Within HSE06 hybrid DFT, In_P near the Al2O3/In-terminated InP(001) interface (4.7 Å into the InP from interface 2, the lower cation-terminated (001) face of InP against Al2O3, at a site bonded to 4 In) (remark: one site in one model; this method missed its lab check) is found to have a transition level above valence band of InP (+2/0) of 0.54 eV, a transition level below conduction band of InP (+2/0) of 0.79 eV, a transition level above valence band of amorphous Al2O3 (+2/0) of 1.80 eV, a transition level below conduction band of amorphous Al2O3 (+2/0) of 3.63 eV, a transition level above valence band of InP (0/-1) of 0.98 eV and a transition level below conduction band of InP (0/-1) of 0.34 eV.
Within TASK, V_P near the interface of HfO2 with the In-terminated (001) face of InP (2.0 Å into the InP from interface 2, the lower cation-terminated (001) face of InP against HfO2, at a site bonded to 4 In) (remark: one site in one model; one charge is only metastable; the defect moves or rebonds away from this site; includes a wider rearrangement of the stack; not converged with the cell's size; the same calculation in HSE06 missed its lab check) is found to have a transition level above valence band of InP (-3/-4) of 2.22 eV.